DFT results

RaMgSbH [No. 156] | r2SCAN | reciprocal of the direction-averaged inverse hole effective mass 0.477 m_0
Cd2InSbO6 [No. 146] | PBEsol | reciprocal of the direction-averaged inverse hole effective mass 2.244 m_0
Cs4TlCl5 [No. 79] | r2SCAN+SOC (remark: doubtful) | reciprocal of the direction-averaged inverse hole effective mass 2.261 m_0
LiSr2CuAs2 [No. 187] | vdW-DF-C09 | reciprocal of the direction-averaged inverse hole effective mass 0.112 m_0